Computed values

HSE06 on r2SCAN geometries run on a-InGaZnO4 (low density, 4.75 g/cc), metal with a share of the trapped electrons at interstitial H (charge -1; with two electrons trapped on metals) (remark: such values missed their lab check, which had only other elements; a learned potential made the glass; some sites may ionize in a larger cell; some sites include a lasting rearrangement of the glass; most sites are probably less stable than at charge +1) finished: absolute value of C_Q(¹¹⁵In), averaged over the 6 sites with 4-fold oxygen coordination = 300 MHz, absolute value of C_Q(¹¹⁵In), averaged over the 3 sites with 5-fold oxygen coordination = 253 MHz
LAK on r2SCAN geometries run on amorphous InGaZnO_x (In/Ga/Zn molar ratio 2/1/1), metal with a share of the trapped electrons at an O vacancy holding one H (charge -1; with two electrons trapped on metals) (remark: such values missed their lab check, which had only other elements; a learned potential made the glass; most sites may ionize in a larger cell; some sites aren't minima in HSE06; some sites include a lasting rearrangement of the glass; most sites are probably less stable than at charge +1) finished: average absolute ¹¹⁵In quadrupole coupling constant C_Q over 17 sites occupied by In = 298 MHz, smallest ¹¹⁵In NMR quadrupolar coupling magnitude C_Q among 17 sites where the atom in question is indium = 207 MHz, ¹¹⁵In C_Q magnitude (max. of 17 In sites) = 378 MHz, 1σ scatter of absolute ¹¹⁵In C_Q values over 17 sites occupied by In = 60 MHz, absolute value of C_Q(¹¹⁵In), averaged over the 4 sites with 3-fold oxygen coordination = 279 MHz, absolute value of C_Q(¹¹⁵In), averaged over the 10 sites with 4-fold oxygen coordination = 301 MHz